DFT results

| crystal | case | functional | remark | adsorption energy before reaction (negative if bound) [eV] | reaction energy (from the separated reactants to the product) [eV] |
|---|---|---|---|---|---|
| Si(100)-(2×1), with one F on each dimer atom | etch step F2(g) → F (on a further Si) + F (on the site's neighbour Si and the site's own Si), with the surface's Si-Si (the named bond) parted (the first reaction of F2 near the Si-Si back bond of (*Si)2(*SiF)SiF; biaxially strained by -2%), 1.14 nm² cell | r2SCAN+rVV10 | not checked against measurements | -0.22 | -5.77 |